DFT results

When LiCa2NTe (space group P4/mmm) is calculated with PET-MAD-S 1.6+D3(BJ) (machine-learned potential), the second-order elastic constant C44 is 51.25 GPa, the Poisson's ratio (Voigt–Reuss–Hill average) is 0.177, the polycrystalline longitudinal sound velocity is 5.623 km s⁻¹, the shear sound speed (polycrystalline) is 3.521 km s⁻¹ and the elastic Debye temperature θD is 426.6 K.

When VTiGe2Si2 (space group #22) is calculated with PET-MAD-S 1.6 (machine-learned potential), the bulk elastic modulus is 138 GPa.

We ran hybrid DFT (HSE06) on BiCdBaH (space group #156) (at the lattice parameters of BaMgBiH) and found that its calculated bandgap energy is 0.95 eV.

We ran hybrid DFT (HSE06) on MgMoBr6 (space group R-3) (remark: without LO-TO splitting) and found that its highest-frequency Γ mode without LO–TO splitting is 237 cm-1.

We ran BEEF-vdW on Ti2Mo2S5Se3 (space group P3m1) (+2.25% shear strain between [11-20] and [1-100]) and found that its density of states N(E) averaged over approximately EF ± 0.4 eV is 0.279 states/eV per atom.

When TiHf2S6 (space group #164) (-1% (0001) biaxial strain) is calculated with TASK, the calculated direct band gap is 0.998 eV.

We ran r2SCAN+D3(BJ) on IrOCl (space group #156) and found that its calculated bandgap energy is 1.11 eV.

We ran PET-MAD-S 1.6 (machine-learned potential) on InB3AsSb3 (space group #156) (remark: without LO-TO splitting) and found that its highest-frequency Γ mode without LO–TO splitting is 642 cm-1.